DFT results

B1 sodium bromide, +1% strain applied along the [110] axis
functional: r2SCAN meta-GGA
orientationally averaged effective hole mass (harmonic average): 1.184 m₀
elastic strain energy: 0.188 meV atom⁻¹
uniaxial stress σ (positive in tension): 0.338 GPa

RbCsMgBrCl$_{3}$ [No. 107]
functional: TASK
remark: doubtful
orientationally averaged effective hole mass (harmonic average): 4.013 m₀